Calculated properties

aqueous complexation reaction [Bi(H<sub>2</sub>O)<sub>8</sub>]³⁺ + H<sub>3</sub>SiO<sub>4</sub>⁻ = [Bi(H<sub>3</sub>SiO<sub>4</sub>)(H<sub>2</sub>O)<sub>7</sub>]²⁺ + H<sub>2</sub>O, ligand, in any protonation state: silicate by LC-ωPBE-D3(BJ)/SMD//B3LYP-D4 with no outer waters (remark: the same calculation in ωB97M-V/SMD missed its lab check; the method's mean absolute error on like measurements is 8.8 log units) => log10 of the association constant at 25 °C 16.7
the aqueous equilibrium [Hg(H2O)6]²⁺ + C3H2O4²⁻ ⇌ [Hg(C3H3O4)(OH)(H2O)2] + 3 H2O, ligand, in any protonation state: malonate by ωB97M-V/SMD//B3LYP-D4 with 12 explicit outer waters (remark: this method missed its lab check; the method's mean absolute error on like measurements is 1.8 log units) => log10 of the association constant at 25 °C 2.2, ΔG°_rxn(25 °C) -12.8 kJ mol⁻¹
reaction [Ru(H<sub>2</sub>O)<sub>6</sub>]³⁺ + C<sub>2</sub>H<sub>3</sub>O<sub>3</sub>⁻ ⇌ [Ru(C<sub>2</sub>H<sub>3</sub>O<sub>3</sub>)(H<sub>2</sub>O)<sub>4</sub>]²⁺ + 2 H<sub>2</sub>O in aqueous solution, ligand, in any protonation state: glycolate by ωB97M-V/SMD//B3LYP-D4 with no outer waters (remark: this method missed its lab check; the method's mean absolute error on like measurements is 8.1 log units) => log10 of the association constant at 25 °C 14.1, ΔG°_rxn(25 °C) -80.4 kJ mol⁻¹
formation of [Sn(C<sub>2</sub>H<sub>4</sub>O<sub>2</sub>)(OH)(H<sub>2</sub>O)<sub>2</sub>]⁺ from [Sn(H<sub>2</sub>O)<sub>5</sub>]²⁺ and C<sub>2</sub>H<sub>3</sub>O<sub>2</sub>⁻ with release of 2 H<sub>2</sub>O in aqueous solution, ligand, in any protonation state: acetate by DLPNO-CCSD(T)/CBS//B3LYP-D4 plus ωB97M-V/SMD solvation with no outer waters (remark: the same calculation in ωB97M-V/SMD missed its lab check; the method's mean absolute error on like measurements is 9.5 log units) => log10 of the association constant at 25 °C 11.8
formation of [Ni(C<sub>6</sub>H<sub>4</sub>O<sub>2</sub>)<sub>2</sub>(H<sub>2</sub>O)<sub>2</sub>]²⁻ from [Ni(C<sub>6</sub>H<sub>4</sub>O<sub>2</sub>)(H<sub>2</sub>O)<sub>4</sub>] and C<sub>6</sub>H<sub>4</sub>O<sub>2</sub>²⁻ with release of 2 H<sub>2</sub>O in aqueous solution, ligand, in any protonation state: catecholate by ωB97M-V/SMD//B3LYP-D4 with 12 explicit outer waters (remark: this method missed its lab check; the method's mean absolute error on like measurements is 1.8 log units) => log10 of the association constant at 25 °C 9.1, ΔG°_rxn(25 °C) -52.2 kJ mol⁻¹
the aqueous equilibrium [Bi(H2O)8]³⁺ + C6H4O2²⁻ ⇌ [Bi(C6H4O2)(H2O)3]⁺ + 5 H2O, ligand, in any protonation state: catecholate by r2SCAN-D4/SMD//B3LYP-D4 with 12 explicit outer waters (remark: the same calculation in ωB97M-V/SMD missed its lab check; the method's mean absolute error on like measurements is 1.9 log units) => log10 of the association constant at 25 °C 20.3
aqueous complexation reaction [Fe(H<sub>2</sub>O)<sub>6</sub>]³⁺ + C<sub>3</sub>H<sub>3</sub>N<sub>2</sub>⁻ = [Fe(C<sub>3</sub>H<sub>4</sub>N<sub>2</sub>)(OH)(H<sub>2</sub>O)<sub>4</sub>]²⁺ + H<sub>2</sub>O, ligand, in any protonation state: pyrazole by r2SCAN-D4/SMD//B3LYP-D4 with 12 explicit outer waters (remark: the same calculation in ωB97M-V/SMD missed its lab check; the method's mean absolute error on like measurements is 1.9 log units) => log10 of the association constant at 25 °C 12.6
reaction [Co(H<sub>2</sub>O)<sub>6</sub>]²⁺ + C<sub>2</sub>H<sub>2</sub>O<sub>2</sub>S²⁻ ⇌ [Co(C<sub>2</sub>H<sub>2</sub>O<sub>2</sub>S)(H<sub>2</sub>O)<sub>4</sub>] + 2 H<sub>2</sub>O in aqueous solution, ligand, in any protonation state: thioglycolate by r2SCAN-D4/SMD//B3LYP-D4 with 12 explicit outer waters (remark: the same calculation in ωB97M-V/SMD missed its lab check; the method's mean absolute error on like measurements is 1.9 log units) => log10 of the association constant at 25 °C 11.0
reaction [Ni(H<sub>2</sub>O)<sub>6</sub>]²⁺ + C<sub>2</sub>O<sub>4</sub>²⁻ ⇌ [Ni(C<sub>2</sub>O<sub>4</sub>)(H<sub>2</sub>O)<sub>4</sub>] + 2 H<sub>2</sub>O in aqueous solution, ligand, in any protonation state: oxalate by ωB97M-V/SMD//B3LYP-D4 with no outer waters (remark: this method missed its lab check; the method's mean absolute error on like measurements is 8.1 log units) => log10 of the association constant at 25 °C 15.4, ΔG°_rxn(25 °C) -87.6 kJ mol⁻¹
[SiF<sub>4</sub>(H<sub>2</sub>O)<sub>2</sub>] + F⁻ = [SiF<sub>5</sub>(H<sub>2</sub>O)]⁻ + H<sub>2</sub>O in water by r2SCAN-D4/SMD//B3LYP-D4 with no outer waters (remark: the same calculation in ωB97M-V/SMD missed its lab check; the method's mean absolute error on like measurements is 8.8 log units) => log10 of the association constant at 25 °C 22.5
the aqueous equilibrium [Au(H2O)2]⁺ + C3H3N2⁻ ⇌ [Au(C3H4N2)(OH)] + H2O, ligand, in any protonation state: pyrazole by PBE0-D3(BJ)/SMD//B3LYP-D4 with 12 explicit outer waters (remark: the same calculation in ωB97M-V/SMD missed its lab check; the method's mean absolute error on like measurements is 2.2 log units) => log10 of the association constant at 25 °C 17.2
the aqueous equilibrium [Ni(NH3)4(H2O)2]²⁺ + NH3 ⇌ [Ni(NH3)5(H2O)]²⁺ + H2O by r2SCAN-D4/SMD//B3LYP-D4 with 12 explicit outer waters (remark: the same calculation in ωB97M-V/SMD missed its lab check; the method's mean absolute error on like measurements is 1.9 log units) => log10 of the association constant at 25 °C 4.4
formation of [Zn(CHN<sub>4</sub>)(H<sub>2</sub>O)<sub>5</sub>]⁺ from [Zn(H<sub>2</sub>O)<sub>6</sub>]²⁺ and CHN<sub>4</sub>⁻ with release of H<sub>2</sub>O in aqueous solution, ligand, in any protonation state: tetrazolate by PBE0-D3(BJ)/SMD//B3LYP-D4 with no outer waters (remark: the same calculation in ωB97M-V/SMD missed its lab check; the method's mean absolute error on like measurements is 8.8 log units) => log10 of the association constant at 25 °C 5.6
reaction [Sc(H<sub>2</sub>O)<sub>7</sub>]³⁺ + NO<sub>3</sub>⁻ ⇌ [Sc(NO<sub>3</sub>)(H<sub>2</sub>O)<sub>5</sub>]²⁺ + 2 H<sub>2</sub>O in aqueous solution, ligand, in any protonation state: nitrate by PBE0-D3(BJ)/SMD//B3LYP-D4 with no outer waters (remark: the same calculation in ωB97M-V/SMD missed its lab check; the method's mean absolute error on like measurements is 8.8 log units) => log10 of the association constant at 25 °C 7.0
CdF<sub>2</sub>(H<sub>2</sub>O)<sub>4</sub>(aq) + F⁻ = CdF<sub>3</sub>(H<sub>2</sub>O)<sub>2</sub>⁻ + 2 H<sub>2</sub>O by PBE0-D3(BJ)/SMD//B3LYP-D4 with no outer waters (remark: the same calculation in ωB97M-V/SMD missed its lab check; the method's mean absolute error on like measurements is 8.8 log units) => log10 of the association constant at 25 °C 10.3
the aqueous equilibrium [Fe(H2O)6]³⁺ + H2NSO3⁻ ⇌ [Fe(H2NSO3)(H2O)5]²⁺ + H2O, ligand, in any protonation state: sulfamate by LC-ωPBE-D3(BJ)/SMD//B3LYP-D4 with no outer waters (remark: the same calculation in ωB97M-V/SMD missed its lab check; the method's mean absolute error on like measurements is 8.8 log units) => log10 of the association constant at 25 °C 5.6